First-principles data

TiO2 in the rutile structure with Sn occupying 1 of the Ti sites in 8 formula units, (001) film at -2% biaxial strain, space group Immm, the ideal rutile cell's axes a ≤ b, single domain at 0 K and fixed strain; DFT-LDA (remark: the same calculation in r2SCAN+rVV10 missed its lab check; functionals disagree over twofold along one direction; functionals give different space groups; undoped rutile TiO2 comes out much too soft); smallest principal component of the static permittivity tensor 138; second-largest eigenvalue of the total (electronic + ionic) dielectric tensor 157; largest principal zero-frequency dielectric constant 275
melt-quenched amorphous InGaZnO4 (quench rate 270 K/ps), Zn atom (bonded to 4 O; 3.68 Å from the defect) at an O vacancy (charge 0; the missing O was bonded to 1 In, 1 Ga and 1 Zn; nearest metals Ga at 1.6 Å, In at 2.4 Å, Zn at 2.5 Å, Zn at 2.8 Å and In at 3.0 Å); r2SCAN meta-GGA (remark: such values missed their lab check; a learned potential made the glass; it may ionize in a larger cell); ⁶⁷Zn quadrupole coupling C_Q (eQV_zz/h) 18.8 MHz; EFG asymmetry parameter η 0.79
α-cristobalite SiO2(101) with 4.9 single silanols per nm², etch step (*O)3SiH + HF(g) → (*O)3SiF + H2(g) (HF replacing H), 1.63 nm² cell; HSE06-D3(BJ)//r2SCAN+rVV10; E_LUMO − E_vac of the slab (after the step, any gaseous product desorbed) -1.42 eV
gaseous CoC4O4 in the saturated vapor over solid Co2(CO)8, molecular crystal, space group P21/m, 4 formula units per primitive cell; r2SCAN+rVV10//rev-vdW-DF2 (remark: the same calculation in rev-vdW-DF2 missed its lab check on differences between like compounds; melting and decomposition are ignored); mole fraction in the saturated vapor at a total pressure of 1 Torr 1.8e-06
single Ru adatom on a pseudomorphic Pd overlayer two atomic layers thick on Ru(0001); r2SCAN+rVV10 (remark: this method missed its lab check on metal adatoms; the added element's arrangement is assumed); adsorption energy referenced to the isolated gas-phase atom (negative if bound) -3.989 eV
zincblende Si0.5Ge0.5 (space group F-43m, no. 216), V_Ge-V_Si associate, an ordered alloy, charge -1, spin 1/2, about C1 symmetry, nucleus: Ge with 3 Si at 2.41 to 2.49 Å, 3.61 Å from the atom with the most spin; HSE06 hybrid DFT (remark: the ground state is unsure; sensitive to the k-mesh; rough, as it's sensitive to the k-mesh; the isotropic part lacks core polarization); ⁷³Ge Fermi contact hyperfine interaction -124 MHz; uniaxial part (A∥ − A_iso)/2 of the Ge-73 hyperfine tensor -6.44 MHz
Si-H bond oxidation by H2O2 in water (SiGe cluster model SiH(GeH3)F-H), 3 further explicit waters, etchant at 1 mol/L, multistep oxidation; LC-ωPBE-D3(BJ)/SMD//B3LYP-D4 (remark: this method missed its lab check; the change with temperature is unreliable); base-10 logarithm of the per-bond Eyring rate in s⁻¹ at 80 °C and an etchant concentration of 1 mol L⁻¹ -6.8
gaseous GeMe3(OSiH3), name: trimethyl(siloxy)germane; binary-encounter-Bethe (BEB) theory on Hartree-Fock orbitals with an ωB97M-V threshold (remark: not checked against measurements); σ_max (total electron-impact ionization) 17.0 Å²; electron ionization (EI) cross-section peak energy 73 eV
SeO⁺ + Cl + 2e⁻ channel in electron ionization of gaseous SeOCl; B2GP-PLYP-D3(BJ)//ωB97X-D3(BJ) (remark: not checked against measurements); thermochemical threshold at 0 K 12.03 eV
elementary step H2* + Cl* ⟶ HCl* + H* on Cl-precovered Rh(111) at 7.0 Cl per nm², 1.01 nm² cell; harmonic transition-state theory on RPBE//rev-vdW-DF2; log10 of the site-normalized forward rate constant in s⁻¹ at unit coverages, 200 °C 1.1; log10 of the site-normalized forward rate constant in s⁻¹ at unit coverages, 300 °C 2.8; log10 of the site-normalized forward rate constant in s⁻¹ at unit coverages, 400 °C 3.9; log₁₀(k_−1/s⁻¹), reverse step, per site with θ = 1 for each reacting adsorbate, T = 300 °C 0.9
AlN(10-10), with one OH on each top Al and one H on each top N, after adsorbing 2.2 HCl per nm², 0.93 nm² cell; HSE06//r2SCAN+rVV10 (remark: a rebuilt layer, which a real surface needn't reach; the starting surface has a lower form); E_vac(modified) − E_vac(unmodified), each relative to the potential deep in the slab 1.57 eV
gas-phase dissociation MgCp(NCO)⁺ → Mg(NCO)⁺ + Cp; ωB97M-V//ωB97X-D3(BJ) (remark: not checked against measurements); D(0 K) 2.46 eV
dissociation of adsorbed SiH3SiHSiH3 into adsorbed SiH3SiH and SiH3 on the Si-terminated Mo3Si(110) surface; harmonic transition-state theory on RPBE//rev-vdW-DF2 (remark: an adsorbate has partly split); log10 of the forward rate coefficient in s⁻¹ at 200 °C 8.5; log10 of the forward rate coefficient in s⁻¹ at 300 °C 9.3; log10 of the forward rate coefficient in s⁻¹ at 400 °C 9.8; log₁₀(k_−1/s⁻¹), reverse step, per site with θ = 1 for each reacting adsorbate, T = 300 °C 4.9
NH3 adsorbed on TiN(111), with a full layer of NH in the places of the next N, coverage 1.08 per nm², intact; r2SCAN+rVV10 (remark: not checked against measurements; an idealized termination); adsorption energy (negative if bound) -0.23 eV
gas-phase reaction cyclo[CH(SiH3)CHCHCHCH] → cyclo[C(SiH2)CHCHCHCH] + H2; r2SCAN-D4//PBE0-D3(BJ) (remark: the same calculation in ωB97M-V missed its lab check on main-group barriers); enthalpy of activation at 298 K for a single step 283.0 kJ mol⁻¹
β-Si3N4 (space group P63/m, no. 176), point defect Fe_i, charge 0, spin 1, about S6 symmetry, nucleus: Si with 4 N at 1.73 to 1.74 Å, 5.76 Å from the atom with the most spin, mean of 6 alike; HSE06 hybrid DFT (remark: the isotropic part lacks core polarization); ²⁹Si HFC A_xx (principal value of smallest magnitude) 0.24 MHz; middle principal silicon-29 HFC value by magnitude 0.46 MHz; ²⁹Si HF tensor principal value A_ii (largest in magnitude) 0.53 MHz